[r2SCAN] Ga8BiAs7 in F-43m: shear modulus of elasticity = 43 GPa, Young's modulus = 107 GPa